With r²SCAN, we obtain for MgSn2Y in #121 a permittivity at 633 nm (ε1) of 4.0 and a permittivity at 633 nm (ε2) of 32.
Calculations on Ga3Zn2 in #12 with r²SCAN yield a permittivity at 633 nm (ε1) of -44 and a permittivity at 633 nm (ε2) of 26.
With r²SCAN, we obtain for CoSb2Zr6 in #189 a permittivity at 633 nm (ε1) of 3.7 and a permittivity at 633 nm (ε2) of 20.
With r²SCAN, we obtain for GaLaRh2Sb in #129 a permittivity at 633 nm (ε1) of 2.1 and a permittivity at 633 nm (ε2) of 16.
With r²SCAN, we obtain for AlRhY4Zn2 in #166 a permittivity at 633 nm (ε1) of 0.33 and a permittivity at 633 nm (ε2) of 16.
With r²SCAN, we obtain for Ti3CuC in Cmcm a permittivity at 633 nm (ε1) of -1.5 and a permittivity at 633 nm (ε2) of 13.
With r²SCAN, we obtain for Cu5GaGe in Cmcm a permittivity at 633 nm (ε1) of -8.9 and a permittivity at 633 nm (ε2) of 13.
Calculations on AuSmSn in #186 with r²SCAN yield a permittivity at 633 nm (ε1) of 16 and a permittivity at 633 nm (ε2) of 33.
Calculations on Cu4DyIn in #216 with r²SCAN yield a permittivity at 633 nm (ε1) of -20 and a permittivity at 633 nm (ε2) of 39.
Calculations on LaPdGa11 in C2/m with r²SCAN yield a permittivity at 633 nm (ε1) of -28 and a permittivity at 633 nm (ε2) of 33.
Calculations on Mo4AlGeC2 in P-6m2 with r²SCAN yield a permittivity at 633 nm (ε1) of -6.0 and a permittivity at 633 nm (ε2) of 18.
With r²SCAN, we obtain for Ca4CuAg3 in Pmm2 a permittivity at 633 nm (ε1) of -11 and a permittivity at 633 nm (ε2) of 11.
With r²SCAN, we obtain for ScPd2Cd in Fm-3m a permittivity at 633 nm (ε1) of -0.57 and a permittivity at 633 nm (ε2) of 7.1.
Calculations on Ga8Ir3Tb3 in #71 with r²SCAN yield a permittivity at 633 nm (ε1) of 6.6 and a permittivity at 633 nm (ε2) of 20.
Calculations on Fe4TaV in #216 with r²SCAN yield a permittivity at 633 nm (ε1) of -4.1 and a permittivity at 633 nm (ε2) of 30.
With r²SCAN, we obtain for Pd2AgSb2 in C2/m a permittivity at 633 nm (ε1) of -12 and a permittivity at 633 nm (ε2) of 16.